| Compound | Symmetry | Case | Theory | Remark | Result |
|---|---|---|---|---|---|
| CsBi2 | Fd-3m | - | LDA | doubtful | density of states N(E) averaged over approximately EF ± 0.4 eV 0.459 states/eV per atom |
| orthorhombic C3Hf3N2NbZr | Imm2 | - | r²SCAN | - | density of states N(E) averaged over approximately EF ± 0.4 eV 0.252 states/eV per atom; mixing enthalpy with respect to Imm2 Hf4NbC3N2 and Imm2 Zr4NbC3N2 3.068 meV atom⁻¹ |
| CuAl2-type FeZr2 | - | aluminum substitutional on iron, 1 in 8 | r²SCAN | - | density of states N(E) averaged over approximately EF ± 0.4 eV 0.966 states/eV per atom |
| monoclinic Ge3Pt8Si5 | Pm | gallium substitutional on germanium (next to 2 Ge and 6 Pt), 1 in 6 | r²SCAN | - | density of states N(E) averaged over approximately EF ± 0.4 eV 0.239 states/eV per atom |
| tetragonal BiH6In | P4/mmm | neutral lithium interstitial, 32-atom cell | GGA-PBEsol | doubtful | density of states N(E) averaged over approximately EF ± 0.4 eV 0.071 states/eV per atom |
| orthorhombic MoNbO8VW | Pmmm | - | GGA-PBEsol | doubtful | density of states N(E) averaged over approximately EF ± 0.4 eV 0.542 states/eV per atom |
| RuCoAl2 | I4/mmm | Pt substituting for Ru, 12.5% Pt | PW91 | doubtful | density of states N(E) averaged over approximately EF ± 0.4 eV 0.400 states/eV per atom |
| tetragonal CoNiSn4 | P4/mmm | iron substitutional on nickel, 1 in 4 | GGA-PBE | - | density of states N(E) averaged over approximately EF ± 0.4 eV 0.588 states/eV per atom |
| trigonal Mo4S4SeTe3 | P3m1 | neutral tellurium vacancy defect (site 1 of 3), 36-atom cell | PBE+D3(BJ) | - | density of states N(E) averaged over approximately EF ± 0.4 eV 0.124 states/eV per atom |
| monoclinic As2Sb2Ta5 | C2/m | - | r²SCAN+rVV10 | - | density of states N(E) averaged over approximately EF ± 0.4 eV 0.343 states/eV per atom |
| orthorhombic Ge7Sn | Pmm2 | - | GFN1-xTB (tight binding) | - | density of states N(E) averaged over approximately EF ± 0.4 eV 0.063 states/eV per atom |
| trigonal AgGaO2 | P3m1 | neutral silver vacancy defect, 36-atom cell | LDA | doubtful | density of states N(E) averaged over approximately EF ± 0.4 eV 0.253 states/eV per atom |
| cuprostibite (Cu2Sb) | - | neutral antimony vacancy defect, 24-atom cell | r²SCAN | - | density of states N(E) averaged over approximately EF ± 0.4 eV 0.304 states/eV per atom |
| rhombohedral C4Nb3Zr | R-3m | tungsten substitutional on zirconium, 1 in 4 | GGA-PBE | - | density of states N(E) averaged over approximately EF ± 0.4 eV 0.353 states/eV per atom |
| monoclinic Co3NiSi2 | Pm | - | GGA-PBEsol | - | density of states N(E) averaged over approximately EF ± 0.4 eV 0.885 states/eV per atom; spin polarisation of the electronic states near the Fermi level -10.48 %; largest single-site spin moment (m_max) 0.393 μB |
| rock-salt HfC | Fm-3m | neutral H interstitial, 32-atom cell | r²SCAN | - | density of states N(E) averaged over approximately EF ± 0.4 eV 0.122 states/eV per atom |
| hexagonal C2SiTa | P6_3mc | neutral silicon on the tantalum site, 32-atom cell | GGA-PBEsol | - | density of states N(E) averaged over approximately EF ± 0.4 eV 0.325 states/eV per atom |
| rhombohedral CGe3Si4 | R3m | under +3% of biaxial strain in the (111) plane | GGA-PBEsol | - | density of states N(E) averaged over approximately EF ± 0.4 eV 0.126 states/eV per atom |
| monoclinic Ge5Sn7 | Cm | - | GGA-PBE | - | density of states N(E) averaged over approximately EF ± 0.4 eV 0.155 states/eV per atom |
| trigonal Ge2SiSn | P3m1 | neutral tin vacancy defect, 36-atom cell | r²SCAN | - | density of states N(E) averaged over approximately EF ± 0.4 eV 0.184 states/eV per atom |
| trigonal C4Si2TaTi5 | P3m1 | gallium substitutional on silicon (12-fold site), 16.7% Ga | RPBE | - | density of states N(E) averaged over approximately EF ± 0.4 eV 0.311 states/eV per atom |
| NbW2S3Se3 | - | neutral W vacancy (site 2 of 2) in a sheet, 27-atom cell | GFN1-xTB (tight binding) | - | density of states N(E) averaged over approximately EF ± 0.4 eV 0.536 states/eV per atom |
| cubic Pd | Fm-3m | - | r²SCAN | doubtful | density of states N(E) averaged over approximately EF ± 0.4 eV 1.536 states/eV per atom |
| trigonal CGeSi2 | P3m1 | - | r²SCAN+D3(BJ) | - | density of states N(E) averaged over approximately EF ± 0.4 eV 0.227 states/eV per atom |
| tetragonal C2NbTi | P4/mmm | - | GGA-PBE | - | density of states N(E) averaged over approximately EF ± 0.4 eV 0.301 states/eV per atom |
| trigonal AuCdSn2 | P-3m1 | neutral gold on the tin site, 36-atom cell | GGA-PBEsol | - | density of states N(E) averaged over approximately EF ± 0.4 eV 0.368 states/eV per atom |
| monoclinic CGeSi6 | Pm | - | GGA-PBEsol | - | density of states N(E) averaged over approximately EF ± 0.4 eV 0.103 states/eV per atom; mixing enthalpy with respect to R3m GeSi3 and R3m CSi3 50.90 meV atom⁻¹ |
| cubic Hf3N4Zr | Pm-3m | - | MS2 | - | density of states N(E) averaged over approximately EF ± 0.4 eV 0.299 states/eV per atom; mixing enthalpy with respect to Fm-3m ZrN and Fm-3m HfN 4.090 meV atom⁻¹ |
| hexagonal MoSe4Sn | P-6m2 | - | LDA | - | density of states N(E) averaged over approximately EF ± 0.4 eV 0.324 states/eV per atom |
| spinel Ni3S4 | - | neutral sulfur self-interstitial, 28-atom cell | LDA | - | density of states N(E) averaged over approximately EF ± 0.4 eV 0.590 states/eV per atom |
| WN | P3m1 | under +1% of biaxial strain in the (0001) plane | rev-vdW-DF2 | - | density of states N(E) averaged over approximately EF ± 0.4 eV 0.511 states/eV per atom |
| rhombohedral Co3NiSi4 | R3 | neutral silicon vacancy defect (next to 6 Co, 1 Ni and 6 Si), 32-atom cell | RPBE | doubtful: the average over energy may be far from the value at the Fermi level itself, and can even change the other way | density of states N(E) averaged over approximately EF ± 0.4 eV 0.380 states/eV per atom |